Calculated properties

We ran r²SCAN+rVV10 on CsIr2B2 (Fddd, orthorhombic) and found that its mean atomic volume is 16.4 A^3/atom. When Zn2SnGeN4 (010) (Pc, monoclinic) is calculated with r²SCAN+rVV10, the valence band maximum below the vacuum level is 5.65 eV. We ran r2SCAN meta-GGA on La8Ta7SiO31F (001) (P1, triclinic) and found that its surface energy σ is 1.07 J m⁻². We ran r2SCAN meta-GGA on MgNi2Si2 (11-20) (P-3m1, trigonal) (remark: on (11−20), next to Mg and Ni) and found that its E_FS(H2 dissociation, adjacent fragments, r²SCAN) is -0.36 eV. When BaMg2Pd (010) (Cmcm, orthorhombic) is calculated with r2SCAN meta-GGA, the electron work function is 2.14 eV. When Nb7C6 (12-32) (R-3, rhombohedral) is calculated with r2SCAN meta-GGA, the surface energy σ is 1.85 J m⁻². We ran r2SCAN meta-GGA on Zr4Au2C3 (R-3m, rhombohedral) and found that its mean atomic volume is 15.6 A^3/atom. We ran r2SCAN meta-GGA on potassium tellurate(VI) (Pbcn, orthorhombic) and found that its ΔH_f is -1.56 eV atom⁻¹. We ran r2SCAN meta-GGA on NaSr3Pb3Cl13 (R3, rhombohedral) and found that its D_calc is 3.88 g/cm3, its energy relative to the most stable decomposition products is 33 meV/atom and its cohesive energy (E_coh) is 3.68 eV atom⁻¹. We ran HSE06 hybrid DFT on AlSi3As4 (P4332) and found that its ΔH_f is -0.13 eV atom⁻¹. When Cu5AuGe5BO18 (P1, triclinic) is calculated with r²SCAN+U, the D_calc is 3.98 g/cm3. We ran r2SCAN meta-GGA on NdMo6Sb2Te6 (R-3) (remark: 4f moments left out) and found that its magnetic moment per atom is 0.00 μB per atom.